Calculated properties

Q: What does HSE06 ΔSCF on r2SCAN+rVV10 geometries give for an F atom (bonded to O of the surface) of reacted F2 (split into F (on Si) and FHO (with OH from the slab, with no bond to the surface)) on amorphous SiO2 bearing 4.1 OH groups per square nanometer (coverage 0.69 × 10¹⁴ cm⁻²) (remark: not checked against measurements; one small patch, and a learned potential made the glass; the surface is metastable, as it has a lower form; other products may be lower; less sure, as electrons probably drifted into a level that the hole pulls down)?
A: The F 1s core-level shift with respect to F bound to another F in gaseous F2 is -3.54 eV.

Q: What does PW6B95-D3(BJ)//ωB97X-D3(BJ) give for the reactant complex of the gas-phase oxygen transfer Rh(acac) + N2O → RhO(acac) + N2 (triplet; acac: acetylacetonate) (remark: not checked against measurements; a ground state's spin is unsure)?
A: The enthalpy relative to the separated reactants at 298 K is -71.7 kJ mol⁻¹.

Q: What does DFT (PBEsol) give for the band of the umbrella of CH3 bonded to Si (3 modes per cell) at the reacting site after the step O-H* + SiMe3(NMe2) → O-SiMe3* + HNMe2 on hydroxylated wurtzite ZnO(0001) surface at a bridging OH coverage of 5.6 nm⁻² (cell covering 1.1 square nanometres) (remark: not checked against measurements; the slab has an unscreened polarization field; the product may have lower forms; rough, from few k-points)?
A: The infrared intensity per cell, sum of the two in-plane polarizations is 120 km/mol.

Task: estimate the LAK on r2SCAN geometries result for an O atom (bonded to 3 Ga; 2.75 Å from the defect) at an O vacancy holding two H (charge 0; as two H on metals; the missing O was bonded to 3 Ga; nearest metals Ga at 1.8 Å, Ga at 1.8 Å, Ga at 2.5 Å, Ga at 3.1 Å and Ga at 3.5 Å) in a-Ga2O3 (remark: such values missed their lab check; a learned potential made the glass).
Answer: C_Q(¹⁷O) 5.96 MHz

Q: What does r2SCAN with spin–orbit coupling give for ScAg2 (space group I4/mmm) (at the r2SCAN equilibrium geometry)?
A: The v_F (Fermi-surface average) is 6.55 ×10⁵ m/s.

Q: What does r2SCAN on r2SCAN+rVV10 geometries give for the reaction Si-C + NH3 → Si-NH2 + H-C of one molecule with one Si-C bond in hydrogenated a-SiC containing 42 atom % H (Si40C44H60 supercell) (at one 1.91 Å bond picked for a low transition state and for a low product, with the attacked Si bonded to 1 H and 3 C, and the leaving C to 1 H and 3 Si at angles of 101°, 103° and 131° to the bond) (remark: not checked against measurements; the glass is a bond-switching model)?
A: The reactant complex energy with respect to the isolated molecule and the empty glass is 0.29 eV.

Q: What does scalar-relativistic r2SCAN give for an isolated system of one neutral iron atom and one neutral niobium atom (lowest-energy electronic solution found)?
A: The energy separation of the two lowest-lying electronic configurations found at an internuclear distance of 1.8 Å is 0.20 eV.

Q: What does r2SCAN+rVV10 give for an N atom (bonded to 2 H and C, and to Ga of the surface; donating an H bond to N) of intact adsorbed aniline on bare GaN(10-10) (coverage 1.01 per nm²)?
A: The distance from N to its nearest bonded H neighbour is 1.01 Å, the longest N–H bond is 1.04 Å, the N–C bond length is 1.43 Å, the d(N–Ga_surf) is 2.10 Å, the d(H···N) of the donated H-bond is 2.03 Å and the height above the topmost non-hydrogen atom of the adsorbate-free surface is 1.8 Å.

Task: estimate the B2GP-PLYP-D3(BJ)//ωB97X-D3(BJ) result for gaseous GaH2Cl (name: chlorodihydridogallium).
Answer: IP_vert 11.04 eV

Task: estimate the transition-state theory on r2SCAN+rVV10 result for the reaction [C4H9S]* + Ti(NMe2)4 → NMe2* + [C4H9S]Ti(NMe2)3 (Ti(NMe2)4 = tetrakis(dimethylamido)titanium) at a full inhibitor layer of butanethiol (bound by BuSH + OH* → C4H9S* + H2O; 2.7 per nm²) on amorphous TiO2 surface bearing 4.1 OH groups per nm² (A = 1.46 nm², P = 10 Pa) (remark: not checked against measurements; in the adsorbed product the ligand only bridges to the surface; no saddle was found; one patch of a glass that a learned potential made; the products lie above the transition state; with estimated vibrations).
Answer: log10 of the net rate per site in s⁻¹ at 150 °C, for this reaction in the absence of competing ones 1.1, log10 of the net rate per site in s⁻¹ at 250 °C, for this reaction in the absence of competing ones 1.6 and log10 of the net rate per site in s⁻¹ at 350 °C, for this reaction in the absence of competing ones 1.9

Task: estimate the PBE0-D4//rev-vdW-DF2 result for solid Al(NH3)Cl3 (molecular crystal, space group Pbca, 8 formula units per primitive cell) (remark: the same calculation in rev-vdW-DF2 missed its lab check on differences between like compounds; melting and decomposition are ignored).
Answer: log10(p_vap/Pa) at 25 °C -4.1, log10(p_vap/Pa) at 125 °C 0.6, log10(p_vap/Pa) at 175 °C 2.1, log10(p_vap/Pa) at 225 °C 3.3 and sublimation temperature at 1 Torr vapor pressure 449 K

Q: What does RPBE ΔSCF on r2SCAN+rVV10 geometries give for a C atom (bonded to N and 3 C; one of 2 alike) of gaseous bis(tert-butylamino)silane (SiH2(NHtBu)2) (isolated molecule)?
A: The E_B(C 1s) (E_vac = 0, calibrated to one experimental line) is 291.31 eV and the C 1s chemical shift referenced to the carbon atom bonded to 4 H in the free CH4 molecule is 0.47 eV.

Q: What does scalar-relativistic ωB97M-V give for an isolated system of one neutral copper atom and one neutral arsenic atom (zero of energy at infinitely separated atoms, lowest electronic state obtained) (remark: not checked against measurements)?
A: The interaction energy at a separation of 0.6 Å is 834.9 eV, the interaction energy at a separation of 0.7 Å is 482.3 eV, the interaction energy at a separation of 0.8 Å is 286.7 eV, the interaction energy at a separation of 0.9 Å is 167.5 eV, the interaction energy at a separation of 1 Å is 98.87 eV and the interaction energy at a separation of 1.1 Å is 59.77 eV.

Q: What does r2SCAN+rVV10 give for wurtzite AlN with Ca on 25% of the cation sites and Hf on 25% of the cation sites (stress-free, one quasi-random Al24Ca12Hf12N48 cell, uniform polarization reversal through the layered hexagonal structure) (remark: this method missed its lab check; real films switch at far lower fields)?
A: The intrinsic coercive field from max. dE/dP along the path, forward switching is 12.7 MV/cm and the theoretical intrinsic coercivity from the steepest slope of the polarization-reversal path, backward is 12.3 MV/cm.

Task: estimate the r2SCAN+rVV10 result for substitutional nitrogen at the O site in the 180° polarization domain wall lying on (010) in Pca2_1 ZrO2 (locally Pbca wall with tetragonal-mode reversal but no polar-layer shift, moving with O going through the metal plane, one q = -1 defect per 54 Å² of wall, located at (0.25, 0.75, 0.25) in the non-polar parent cell, 3-fold O site) (remark: not checked against measurements; uncorrected for its images' field, which can attract the wall).
Answer: domain-wall step barrier through the defect, easier direction 0.616 eV, barrier to the wall stepping through the defect in the less favorable direction 0.662 eV, overall activation energy for the domain wall to cross the defect, easier direction 0.707 eV and highest overall energy barrier for domain-wall motion past the defect in the harder direction 0.719 eV

Q: What does RPBE//rev-vdW-DF2 give for the decomposition of HCN* to CN* and H* on the Sc/Si-terminated (010) surface of ScSi indexed with c < a < b (remark: not checked against measurements; the program warned about an electronic state)?
A: The surface reaction energy ΔE, each adsorbate in its own cell is -0.65 eV.

Q: What does optB88-vdW//rev-vdW-DF2 give for the dissociation of Mo(N(CH3)2)* into Mo* and N(CH3)2* on Si-terminated Mo3Si(110) (remark: the same calculation in rev-vdW-DF2 missed its lab check)?
A: The barrier height from the adsorbed reactant to the transition state is 0.75 eV.

Q: What does HISS give for Cr incorporated on the Si sublattice in 4H-silicon carbide (Si(k) site, total magnetization 3 μ_B (q = -1) and 4 μ_B (q = -2)) (remark: such barriers missed their lab check, and real ones can be far lower)?
A: The E_b,n (classical, CC diagram, q = -1 before capture) is 0.00 eV and the nonradiative electron capture barrier in the Marcus approximation, charge state -1 before capture is 0.00 eV.

Q: What does ωB97M-V/C-PCM//B3LYP-D4 give for the aqueous cleavage of the Si-F bond of Si(OSiH3)3-F (a cluster model of fluorinated SiO2) by water (helped by NH3) (3 further explicit waters, etchant at 1 mol/L, an alternative to the lowest path found, associative path) (remark: this method missed its lab check)?
A: The Gibbs free energy barrier at 25 °C (largest rise from the reactants or any preceding minimum) is 59.5 kJ mol⁻¹.

Q: What does r2SCAN-D4//ωB97X-D3(BJ) give for the gas-phase reaction Ru(cyclo[CHCHCHCHN])(EtCp) + Si(OH)(OSiH3)3 → Ru(EtCp)(OH) + Si(OSiH3)3(cyclo[NCHCHCHCH]) (second reactant: a molecular model of a lone silanol; surface modeled: silica) (remark: not checked against measurements; the saddle lies below the separated products)?
A: The activation enthalpy at 298 K relative to the separated reactants on the singlet surface is 56.3 kJ mol⁻¹.

Q: What does DFT (r2SCAN) give for an In atom (bonded to 5 O; 3.79 Å from the defect) at an O vacancy (charge 0; the missing O was bonded to 2 Ga and 1 Zn; nearest metals Zn at 1.5 Å, Ga at 1.5 Å, Ga at 2.6 Å, In at 3.3 Å and In at 3.8 Å) in a-InGaZnO4 (low density, 5.24 g/cc) (remark: not checked against measurements; a learned potential made the glass; includes a lasting rearrangement of the glass; with the core hole its sign may differ)?
A: The In 1s binding energy shift without final-state effects, relative to the In average in the defect-free film is 0.12 eV and the defect-induced initial-state shift in the In 1s binding energy of the same atom is -0.21 eV.

Task: estimate the DFT (r2SCAN) result for Te incorporated on the O sublattice in baddeleyite (zirconia) (O site in a shell of 3 Zr, mean radius 2.09 Å, charge states +3 and +2 with net moments of 1 μB and 0 μB respectively, the +3 state being metastable) (remark: it has rearranged away from the named sites; one charge is never the lowest (negative U); such values missed their lab check).
Answer: reorganization energy in charge state +3, from the optimized geometry of charge state +2 0.81 eV, Huang–Rhys factor S for relaxation in charge state +3 from the geometry of charge state +2 19, energy of the effective phonon mode at charge +3, 1D configuration coordinate for the +3/+2 transition 33 meV, reorganization energy in charge state +2, from the optimized geometry of charge state +3 0.86 eV, Huang–Rhys factor S for relaxation in charge state +2 from the geometry of charge state +3 21 and energy of the effective phonon mode at charge +2, 1D configuration coordinate for the +3/+2 transition 34 meV

Task: estimate the hybrid DFT (HSE06) result for a N self-interstitial in wurtzite aluminum nitride (charge +2, spin 1/2, about C1 symmetry, nucleus: Al with 4 N at 1.82 to 1.99 Å, 2.54 Å from the atom with the most spin).
Answer: e²qQ/h of ²⁷Al 21.1 MHz, quadrupole asymmetry parameter 0.22, spin-up minus spin-down electron count in the atom's Voronoi cell 0.021 electrons, spin-up minus spin-down s occupation in the atom's PAW sphere 0.004 electrons, N_p↑ − N_p↓ in the atom's PAW sphere 0.010 electrons and d-projected spin magnetization within the atom's PAW sphere 0.006 electrons

Q: What does ωB97M-V//ωB97X-D3(BJ) give for the splitting of a free AlOF2 molecule into neutral AlF2 and O fragments (remark: not checked against measurements)?
A: The BDE(0 K) is 4.64 eV.

Task: estimate the a collision-limit estimate on ωB97M-V//PBE0-D3(BJ) result for the gas-phase reaction TiCpCl3 → TiCpCl2 + Cl (remark: not checked against measurements).
Answer: upper limit of log10 k∞ (k∞ in s⁻¹) at 200 °C -18.1, upper limit of log10 k∞ (k∞ in s⁻¹) at 300 °C -11.8 and upper limit of log10 k∞ (k∞ in s⁻¹) at 400 °C -7.4

Task: estimate the DFT (r2SCAN) result for slip along [010] on the (001) plane of palladium monogermanide (space group Pnma) (0.98 Å gap between the atomic planes sheared past each other, unit cell with b < a < c) (remark: not checked against measurements).
Answer: γ_usf, relaxed parallel as well as perpendicular to the slip plane 1006 mJ/m² and fractional slip displacement at the energy maximum, with lateral as well as normal relaxation 0.5

Q: What does ωB97M-V//ωB97X-D3(BJ) give for the gas-phase dissociation SiH3(OSiMe3)⁺ → SiH3⁺ + OSiMe3 (remark: not checked against measurements)?
A: The reaction energy for dissociation at 0 K is 4.15 eV.

Q: What does transition-state theory on r2SCAN+rVV10 give for bis(2,4-dimethylpentadienyl)ruthenium adsorbed on β-Si3N4(0001) surface terminated with 6.0 OH nm⁻² and 6.0 NH nm⁻² (A = 1.50 nm², P = 10 Pa) (remark: not checked against measurements; the slab has a lower form)?
A: The log10 θ_eq of the intact molecule at 250 °C, neglecting reactions is -6.1.

Q: What does r2SCAN+rVV10 give for an unsupported 6-cation-layer Hf0.5Zr0.5O2 (100) slab cleaved from the monoclinic P21/c phase (Hf and Zr ordered on alternate planes, each surface having 1 × (2 N in place of 3 O) per 27 Å²) (remark: not checked against measurements)?
A: The average cation Bader charge in cation layer 1 from the surface (averaged over both surfaces) is 2.38 e, the average cation Bader charge in cation layer 2 from the surface (averaged over both surfaces) is 2.58 e and the average cation Bader charge in cation layer 3 from the surface (averaged over both surfaces) is 2.66 e.

Q: What does ωB97X-D3(BJ) give for gaseous MoBr3 (name: molybdenum tribromide)?
A: The harmonic frequency 1 of 6 (lowest to highest) is 50 cm-1, the harmonic frequency 2 of 6 (lowest to highest) is 64 cm-1, the harmonic frequency 3 of 6 (lowest to highest) is 64 cm-1, the harmonic frequency 4 of 6 (lowest to highest) is 245 cm-1, the harmonic frequency 5 of 6 (lowest to highest) is 348 cm-1 and the harmonic frequency 6 of 6 (lowest to highest) is 348 cm-1.

Q: What does r2SCAN ΔSCF on r2SCAN+rVV10 geometries give for a surface Ir atom (bonded to 9 Ir, and to C of the adsorbate; 0.2 Å above the adsorbate-free surface's top heavy atom) beside intact adsorbed CoCp(CO)2 on bare Ir(111) (coverage 0.98 per nm²) (remark: its lab check passed, but had no case like this; partly dissociated, with a bond stretched by over 18%; at best metastable, as a reacted form is lower)?
A: The Ir 4f7/2 BE (vs. E_F, one-point calibration to experiment) is 60.87 eV, the Ir 4f7/2 CLS relative to the substrate component is 0.06 eV, the Ir 4f7/2 initial-state shift vs. the substrate line is -0.15 eV and the Ir 4f7/2 XPS shift due to final-state effects, measured from the substrate's own peak is 0.21 eV.

Q: What does hybrid DFT (HSE06) give for a C interstitial defect in zinc-blende aluminum phosphide (space group F-43m)?
A: The shortest C–P bond length, q = +2 is 1.62 Å, the shortest C–P bond length, q = +1 is 1.65 Å, the shortest C–P bond length, q = 0 is 1.70 Å, the shortest C–P bond length, q = -1 is 1.77 Å and the shortest C–P bond length, q = -2 is 1.86 Å.